First-principles data

1. TaWMo4 (Cmmm, No. 65): r2SCAN enthalpy of formation -0.10 eV atom⁻¹
2. L12 FePd3 (Pm-3m, No. 221), tantalum dopant on a palladium site, substitution level 1/24: MGGAC (remark: doubtful) total spin moment per cell 31.98 Bohr magnetons
3. Ta2AuAl (Immm, No. 71), lithium dopant on a gold site, substitution level 1/9: PBEsol substitution energy E_sub 1.79 eV
4. Zr4FeGa (P4/mcc): PBEsol electronic density of states near the Fermi level (within about 0.4 eV) 1.260 states/eV per atom, arithmetic mean of the Voigt and Reuss shear moduli 19.33 GPa, Young's modulus (Voigt–Reuss–Hill average) 54.86 GPa, elastic tensor component C11 169.7 GPa, elastic tensor component C12 107.1 GPa, elastic tensor component C13 80.56 GPa
5. Y3Ag2In(101) surface (P4/mmm, No. 123), 3.4 Å thick: PET-OMAD-S (machine-learned potential) specific surface energy 1.22 J m-2
6. Y4Al3Zn3 (Amm2, No. 38): r2SCAN electronic density of states near the Fermi level (within about 0.4 eV) 0.634 states/eV per atom, enthalpy of mixing ΔH_mix from the Cmcm end members Y2Al3 and Y2Zn3 -15.39 meV/atom
7. TlCuMnSe2 (I-4m2), Al substituting for Mn, 1 in 5: r2SCAN (remark: not the ground state) lattice constant a 4.041 Å, unit-cell parameter c 14.06 Å, average distance from the impurity site to the 8 nearest atoms 2.679 Å, change in average atomic volume -0.877 %
8. AgCu2Sn4, (10-11) film, about 7 Å thick (on the ordered crystal's own axes), with Bi for the outermost Sn: r2SCAN work function Φ 4.25 eV